Simulation summary

gaseous Si(NMe2)3(dmp), dmp: 3-dimethylaminopropyl by PBE0-D3(BJ) → shortest centre–ligand Si–N bond length 1.729 Å, largest Si-N separation between central Si and a ligand N 4.727 Å, Si-C bond length (central atom to ligand) 1.872 Å, IAO partial charge of the central Si atom 1.41 e, net atomic charge of the central silicon atom by Bader partitioning 3.07 e
gas-phase reaction PH2(OiPr) → PH2(OH) + propene by transition-state theory on CCSD(T)//PBE0-D3(BJ) (remark: not checked against measurements) → base-10 logarithm of the high-pressure limiting rate constant (in s⁻¹) at 200 °C -14.0, base-10 logarithm of the high-pressure limiting rate constant (in s⁻¹) at 300 °C -9.1, base-10 logarithm of the high-pressure limiting rate constant (in s⁻¹) at 400 °C -5.7
a-SiO2 with 4.1 OH/nm², reaction O-H* + O-Hf(NEt2)3* → (O)2Hf(NEt2)2* + HNEt2 (later ligand exchange; following O-H* + Hf(NEt2)4 → O-Hf(NEt2)3* + HNEt2; the grafted Hf is bonded to one O of the surface), 1.45 nm² slab cell by r²SCAN+rVV10 (remark: not checked against measurements; may be largely strain; one patch of a glass that a learned potential made) → ΔE to the non-interacting products (reaction energy) -0.07 eV, ΔE_rxn (adsorbed products, before desorption) -0.66 eV, desorption energy of the gas-phase product 0.59 eV
the gas-phase dissociative electron attachment e⁻ + Ge(OEt)3 → Ge(OEt)2⁻ + OEt by r²SCAN-D4//ωB97X-D3(BJ) (remark: not checked against measurements; a structure keeps a stray imaginary mode) → E_th (thermochemical, 0 K) 1.11 eV
Ti(NH)Cl on N/Ti-terminated TiN(100) by rev-vdW-DF2 → shortest Ti-N distance (adsorbate Ti, surface N) 1.90 Å, shortest titanium-titanium bond from adsorbate to surface 2.82 Å, shortest Cl-Ti distance (adsorbate Cl, surface Ti) 2.69 Å, shortest N-Ti distance (adsorbate N, surface Ti) 2.06 Å, intra-adsorbate Ti–Cl bond length 2.35 Å, intra-adsorbate Ti–N bond length 1.83 Å
Ge(SiH3)2(OH)-H + CH3CO3H reaction in water (Ge-H bond oxidation, SiGe cluster model), microsolvated by 3 additional waters, 1 mol/L etchant, concerted oxidation by ωB97M-V/SMD//B3LYP-D4 (remark: this method missed its lab check) → G_rel of the reactant complex (RC) at 25 °C, with the infinitely separated reactants set to zero 20.5 kJ mol⁻¹, Gibbs energy ΔG of the post-reactive complex relative to the reactants at infinite separation (25 °C) -364.6 kJ mol⁻¹
bare Ru(0001), reaction Ru(EtCp)(NC4H4) → C11H12NRu* + H* (by C-H scission; Ru(EtCp)(NC4H4) = (ethylcyclopentadienyl)(pyrrolyl)ruthenium), 1.01 nm² cell by RPBE//r²SCAN+rVV10 (remark: not checked against measurements) → energy change of reaction from isolated reactants to adsorbed products -0.75 eV
gas-phase reaction SiBr(CH3)3 → Si(CH3)3 + Br by a collision-limit estimate on ωB97M-V//PBE0-D3(BJ) with Lindemann falloff (remark: not checked against measurements) → log k upper limit (base 10, k in s⁻¹) at 300 °C and 100 Pa N2 -21.4
β-trisilicon tetranitride (P6_3/m, #176), oxygen in an interstitial position paired with oxygen on the nitrogen site (O_i–O_N), charge 0, spin 1/2, on the N site with 3 Si at a mean 1.73 Å, about Cs symmetry, nucleus: Si with 1 O at 1.64 Å and 3 N at 1.71 to 1.73 Å, part of the defect, 1.64 Å from the atom with the most spin by DD-PBE0 on HSE06 geometries → net spin within the atom's Voronoi cell -0.010 electrons
Ta at the Σ3 (111)[1-10] symmetric tilt grain boundary in bcc Mo, substituting on the most compressed Mo site, one solute atom per 0.69 nm² by DFT (r2SCAN) (remark: this method missed its lab check) → segregation energy relative to a substitutional site in bulk Mo (negative = favorable segregation) 0.59 eV
rupture of the Ge–O linkage of GeH3-OH by HF acting together with H3O⁺ in water, 3 more waters included explicitly, 1 mol dm⁻³ etchant with its components already associated, proceeds associatively by ωB97M-V/C-PCM//B3LYP-D4 (remark: this method missed its lab check; the change with temperature is unreliable; rough, as its top isn't a saddle) → decadic logarithm of the Eyring–Polanyi rate per bond in s⁻¹ at 80 °C with the pre-formed etchant complex at 1 mol dm⁻³ 8.6
amorphous InGaZnO4 with a low mass density of 5.53 g cm⁻³, O atom (bonded to 2 In, 1 Ga and 1 Zn at 1.91 to 2.30 Å), quenched, defect-free, sample ID 5 by r²SCAN with semicore states (remark: such values missed their lab check; a learned potential made the glass) → oxygen-17 quadrupolar coupling C_Q 2.60 MHz
surface decomposition of CH3NCH2* to CH2NCH2* + H* on the Si termination of tetragonal-phase MoSi2(112) by RPBE//rev-vdW-DF2 (remark: not checked against measurements) → Δ_rE for separately adsorbed species -0.37 eV
Si–O bond cleavage in SiF3-OSiH3 (SiO2 cluster model) by HF with acetic acid in aqueous solution, 3 more waters included explicitly, 1 mol dm⁻³ etchant with its components already associated, proceeds associatively by ωB97M-V/SMD//B3LYP-D4 (remark: this method missed its lab check) → E_elec(RC) rel. to isolated reactants -36.6 kJ mol⁻¹, ΔE_el(separated reactants → TS1, Si–F formation + H transfer) -32.3 kJ mol⁻¹, relative electronic energy of the first intermediate (adduct, separated reactants = 0) -74.8 kJ mol⁻¹, electronic energy of the second transition state relative to the separated reactants (Si-O forms and 2 H transfers) -43.4 kJ/mol, electronic energy of the second reaction intermediate (adduct) measured from the reactants at infinite separation -86.2 kJ mol⁻¹, electronic energy ΔE of the third TS (rupture of the Si–O bond) measured from the isolated reactants -50.5 kJ mol⁻¹
bare CoSi2(111), ending in a Si-Co-Si trilayer, surface Co atom (bonded to 7 Si, and to Mo of the adsorbate; 0.6 Å below the adsorbate-free surface's top heavy atom) beside reacted Mo(CO)6 (split into C5MoO5 (on Co and Si) and CO (on Co)), coverage 0.91 per nm² by RPBE ΔSCF on r²SCAN+rVV10 geometries (remark: its lab check passed, but had no case like this; its calibration, in a metal, may not carry over; other products may be lower) → Co 2p3/2 BE (vs. E_F, one-point calibration to experiment) 778.42 eV
dissociative ionization of gaseous PH2(CF3) into PH(CF3) + H⁺ + 2 e⁻ by electron impact by r²SCAN-D4//ωB97X-D3(BJ) (remark: not checked against measurements) → E_th (thermochemical, 0 K) 16.97 eV
ReSi (P213), r2SCAN structure by DFT (r2SCAN) → Fermi velocity averaged over the Fermi surface 3.57 ×10⁵ m/s
gaseous NbS2⁺, singlet, cation of: niobium disulfide by ωB97X-D3(BJ) → zero-point vibrational energy 0.092 eV
free pair of neutral chlorine and hafnium atoms, lowest-lying electronic state obtained by scalar-relativistic r²SCAN → HOMO eigenvalue at an interatomic distance of 0.3 Å -3.59 eV, HOMO eigenvalue at an interatomic distance of 0.35 Å -2.82 eV, HOMO eigenvalue at an interatomic distance of 0.4 Å -3.01 eV, HOMO eigenvalue at an interatomic distance of 0.45 Å -3.59 eV, HOMO eigenvalue at an interatomic distance of 0.5 Å -3.45 eV, HOMO eigenvalue at an interatomic distance of 0.6 Å -3.45 eV
F⁻ binding to [Ga(H2O)6]³⁺ in water to give [GaF(H2O)5]²⁺ and H2O by ωB97M-V/C-PCM//B3LYP-D4 with no outer waters (remark: the same calculation in ωB97M-V/SMD missed its lab check) → log10 of the stability constant at 25 °C 29.5
hydrogen interstitial in an amorphous HfO2 capacitor stack with Pt(111) electrodes, interface #1, 1.9 Å from the electrode's outermost atomic layer, 9.9×10¹³/cm² by DFT (PBEsol) (remark: one site in one model; only its sign was checked against measurements) → electron Schottky barrier shift (positive if the effective work function rises) -0.13 eV
amorphous In-Ga-Zn oxide (In:Ga:Zn = 5:1:6), Zn atom (bonded to 4 O; 2.55 Å from the defect) at an O vacancy holding two H (charge +2; as one H on metal and a hydroxyl; the missing O was bonded to 2 In and 1 Ga; nearest metals Ga at 1.7 Å, In at 2.1 Å, Zn at 3.2 Å, In at 3.3 Å and Zn at 3.4 Å) by DFT (r2SCAN) (remark: not checked against measurements; a learned potential made the glass; without the cell's charged background, about 0.2 eV higher per unit of positive charge; with the core hole its sign may differ) → ΔE_B(Zn 1s, initial state) with respect to the pristine-film Zn average -0.08 eV, initial-state Zn 1s core-level binding energy shift relative to the same atom in the defect-free structure 0.04 eV
TiAl3-type HfGa3 by TASK (remark: not checked against measurements) → A_FS (sum of spin-up and spin-down) 20.4 Å⁻², Fermi velocity averaged over the Fermi surface 10.3 ×10⁵ m/s, density of states at the Fermi level 0.219 states/(eV atom)
La-substituted wurtzite Al0.67Sc0.33N (16.7% cation-site substitution), (0001) film, equibiaxial strain +3%, one SQS realization, cell contents Al24Sc16La8N48 by r²SCAN+rVV10 (remark: not checked against measurements) → ε_⊥(0) relative to c at fixed strain 13.73, low-frequency dielectric constant for E ∥ c, clamped cell 18.43
In2O3 (cubic, Ia-3) with a substitutional Ge content of 9.5×10²⁰/cm³ (3.12% of In lattice sites), neutral impurity under periodic boundary conditions, site surrounded by 6 O, site-symmetry group -3, cell held at the undoped r2SCAN lattice, without spin-orbit coupling by TASK on r²SCAN geometries (remark: not checked against measurements; another form is close in energy, and other methods may prefer it) → penetration of the Fermi level into the conduction band of the impurity-free host with as many electrons in a uniform positive background 1.119 eV
CH3CH(O)CH2N(CH2)CH2* → CH3CH(O)CH2NCH2* + CH2* over Ni-terminated δ-Ni2Si (100) (b < a < c) by RPBE//rev-vdW-DF2 → forward activation barrier from the adsorbed reactant 1.37 eV
F at the Σ = 9 (221)[1-10] symmetric tilt grain boundary in fcc Rh, Rh-site substitution, solute areal density 1.15 nm⁻² by PBEsol + Landauer transport (remark: the same calculation in r2SCAN missed its lab check on pure metals' clean boundaries; may not be converged) → RA_doped − RA_clean 0.029 fΩ m², specific resistance 0.436 fΩ m², ⟨R⟩, average electron reflection probability 49.5 %, Landauer G/A 1.135 ×10¹⁵ S/m²
Si(100)-(2×1) passivated with one H per dimer atom, in which 0.8 H/nm² have been swapped for Br, reaction H(surface) + 1/2 Br2(g) → Br(surface) + 1/2 H2(g), lateral cell area of 1.18 nm² by rev-vdW-DF2//r²SCAN+rVV10 (remark: r2SCAN+rVV10 missed its lab check on metals) → cumulative average reaction energy up to this coverage, starting from zero -1.36 eV
Ti2 cluster adsorbed on monolayer WSe2, adsorbed without reacting with the surface by rev-vdW-DF2 (remark: the same calculation in r2SCAN+rVV10 missed its lab check) → energy of the heaped or upright form less the flat-lying form 0.77 eV
hydroxylated (0001) surface of α-Al2O3 with a bridging OH density of 15.3 nm⁻², intact adsorbed BCl3, surface coverage 0.73 nm⁻² by r²SCAN on r²SCAN+rVV10 geometries (remark: a bond of the surface opens) → vacuum-level shift upon adsorption (vs. the adsorbate-free surface) 1.22 eV
amorphous HfO2 film surface carrying 6.7 fluorine atoms per nm², ligand transfer F* + AlCl(CH3)2 → Cl* + AlF(CH3)2, which hands Cl to a top Hf atom (originally bonded to 5 F and 1 O), lateral cell area of 1.19 nm² by r²SCAN+rVV10 (remark: not checked against measurements; one patch of a glass that a learned potential made; the surface is metastable, as it has a lower form) → adsorption energy before reaction (negative if bound) -1.98 eV, ΔE (separated reactants → separated products) 0.03 eV, energy of the adsorbed products relative to the separated reactants, before desorption -1.86 eV, desorption energy of the volatile product 1.89 eV
B-substituted wurtzite Al0.75Sc0.25N (8.33% cation-site substitution), (0001) thin film, +1% epitaxial strain, one Al32Sc12B4N48 SQS supercell, lowest unconstrained path found for ferroelectric switching of 48 f.u. by HSE06 on r²SCAN+rVV10 geometries (remark: not checked against measurements) → energy barrier for polarization reversal 49.3 meV per formula unit